Crystal	Space group	Functional	Width of the hyperbolic range of photon energy [eV]	Chroma C*	Lightness L*	Redness a*	Yellowness b*	Least plasma energy over polarisations [eV]
Cd3PtBa4	#229	r2SCAN+rVV10	0.00	11	72	-10	-5	4.25